According to rVV10, a sheet of Nb2TiSe6 [C2/m] (2 layers) has a cleavage energy Ecl of 0.51 J/m2.
At the r2SCAN+D3(BJ) level, a two-dimensional structure of NiTeS [P3m1, No. 156] (4 layers) shows a cleavage energy Ecl of 0.81 J/m2.
At the r2SCAN+D3(BJ) level, a two-dimensional structure of Hf5S7Se3 [Cm, No. 8] (1 layer) shows a cleavage energy Ecl of 0.33 J/m2.
According to SevenNet-l3i5+D3(BJ) (machine-learned potential), a two-dimensional structure of IrSF [P3m1, No. 156] (4 layers) has a cleavage energy Ecl of 0.53 J/m2.